First-principles data

r2SCAN run on (110)-oriented MgTiIrGa surface in F-43m, #216, 6.6 Å thick finished: work function φ = 4.1 eV
PBEsol run on InAl7P2As6 in Pm, #6, Pb substituting for Al (site 6 of 7), on 1 of 14 sublattice sites finished: energy of substitution = 2.0 eV
HSE06 run on AgS2 in P2/c, #13, neutral Li interstitial, 24 atoms per supercell finished: theoretical largest gap near E_F = 1.310 eV, theoretical ε(lowest unoccupied) − ε(highest occupied) = 0.000 eV
PET-OMat-S (machine-learned potential) run on Ta3V3RhNi in R3, #146 finished: transverse elastic wave velocity in the polycrystal = 2.697 km/s, Debye temperature from elastic wave velocities = 364.1 K
r²SCAN+rVV10 run on Be2SnSiP4 in I-4, (100) surface, 10.5 Å film (remark: doubtful: the gap is so narrow that the bands may be crossed or inverted) finished: theoretical min. direct gap = 0.368 eV
PBEsol run on Sc5Pd4Zn in P4/mmm finished: formation enthalpy = -0.8 eV atom⁻¹
HSEsol run on ZrPtGe in Pnma, (001) surface, 15.3 Å film finished: work function φ = 4.2 eV
MS-PBEl run on L12 NbRu3 in Pm-3m finished: DOS near E_F (about ±0.4 eV) = 1.051 states/eV per atom
TM run on (11-20)-oriented HgSbAs surface in R3m, #160, 3.9 Å thick finished: DOS near E_F (about ±0.2 eV) = 0.342 states/eV per atom
PBEsol+DMFT run on MnTe2 in P-3m1, #164 finished: largest long-lived d-shell local moment in the paramagnetic state = 3.293 μ_B, max. instantaneous d moment = 3.493 μ_B
r2SCAN run on TaTi4C5 in I4/m finished: DOS near E_F (about ±0.2 eV) = 0.199 states/eV per atom
GFN1-xTB (tight binding) run on HfTi7N8 in C2/m, #12 finished: bulk modulus = 226 GPa